Calculated properties

LiLu(NO3)4 (#1) by HSE → enthalpy of formation -0.93 eV per atom
Ni2Pd5Zn (#139) by r²SCAN → enthalpy of formation -0.15 eV per atom
Cu3BO3 (R32) by r2SCAN+rVV10 → enthalpy of formation -1.06 eV per atom
Co2Zr2TaN5 (#164) by r²SCAN → enthalpy of formation -1.00 eV per atom